{"compound": "Ba4Hf3O10", "space_group": "I4/mmm", "method": "BSE on r2SCAN", "linear dichroism in O K-edge XAS [Mb]": 1.31, "BSE depth of the lowest-energy O K-edge XAS peak below the CBM [eV]": 0.1}
{"compound": "IrTe6Br3", "space_group": "R-3c", "method": "r2SCAN's bands fitted to HSE06's (with spin-orbit coupling)", "band gap used in the calculation (HSE06 with spin-orbit coupling) [eV]": 1.33}
{"compound": "MnCuSr3O6", "space_group": "#15", "method": "r2SCAN+U", "MFP above which phonons contribute half of κL at 300 K from the Boltzmann transport equation with r²SCAN+U [nm]": 40.0, "Γ_4ph/Γ_total of heat-carrying phonons at 300 K (r2SCAN+U, BTE) [%]": 3.6, "proportion of r2SCAN+U κ_lat remaining with grain-boundary scattering in 50 nm grains at 300 K [%]": 58}
{"compound": "CrLaAsO6", "space_group": "#9", "method": "r2SCAN+U", "shear modulus of elasticity [GPa]": 59, "Young's modulus [GPa]": 158}
{"compound": "SnSiO3", "space_group": "#148", "method": "AMSET without the carriers' screening of phonons (r2SCAN's bands fitted to HSE06's, with spin-orbit coupling)", "polar optical phonon (POP) fraction of intrinsic hole scattering at 900 K [%]": 93, "best-to-worst-axis S²σ ratio at 900 K from AMSET, at the hole concentration that maximises the best-axis S²σ": 1.3, "p-type PF_max (AMSET, best axis, 900 K) [μW/(cm K²)]": 3.0, "hole conductivity σp from AMSET (10¹⁹ holes/cm³, 900 K) [S/cm]": 19, "AMSET-calculated mobility at 900 K for a hole concentration of 10¹⁹ cm⁻³ [cm2/V·s]": 12}
{"compound": "CsCl-type iron monosilicide", "method": "Meep, on r2SCAN", "contrast of the reticle's dense line/space pattern [%]": 99.0, "mask-induced best-focus difference between two pitches [nm]": 10.6}
{"compound": "Hf3Sr2O8", "space_group": "#2", "method": "HSE06 hybrid DFT", "computed Eg^dir [eV]": 5.39, "computed SOC-corrected band gap [eV]": 5.35, "calculated density [g/cc]": 7.81, "energy relative to competing phases [meV atom⁻¹]": 58}
{"compound": "Zn2Hg2Te3S", "space_group": "#5", "method": "r2SCAN's bands fitted to HSE06's (with spin-orbit coupling)", "band gap used in the calculation (HSE06 with spin-orbit coupling) [eV]": 0.84}
{"compound": "Gd2ICl5", "space_group": "Pm", "method": "r2SCAN meta-GGA", "calculated density [g/cc]": 4.43, "energy relative to competing phases [meV atom⁻¹]": 21, "atomization energy per atom [eV atom⁻¹]": 4.39}
{"compound": "sodium indium tungstate", "space_group": "#13", "method": "r2SCAN meta-GGA", "static k value": 11.8}
{"compound": "ZrY8N6", "space_group": "#148", "method": "r2SCAN meta-GGA", "shear modulus of elasticity [GPa]": 56, "Young's modulus [GPa]": 143}
{"compound": "Ho2Ti2O7", "space_group": "Fd-3m", "method": "HSE06 hybrid DFT", "remark": "4f levels left out", "computed band gap [eV]": 4.48}
{"compound": "MnGd6Po2", "space_group": "#189", "method": "Boltzmann equation in the hybrid HSE06", "off-diagonal share of the lattice thermal conductivity at 300 K in an HSE06 BTE calculation [%]": 9.00, "mean fractional phonon linewidth ⟨Γ/ω⟩ at T = 300 K from HSE06 [%]": 2.0}
{"compound": "NbSiO4", "space_group": "#141", "method": "r2SCAN meta-GGA", "computed band gap [eV]": 0.91}
{"compound": "Cu2MgSiO5", "space_group": "C2/m", "method": "r2SCAN+U", "shear modulus of elasticity [GPa]": 53, "Young's modulus [GPa]": 140}
{"compound": "Be3Co4B", "space_group": "#123", "method": "r2SCAN meta-GGA", "V/N [A^3/atom]": 8.2}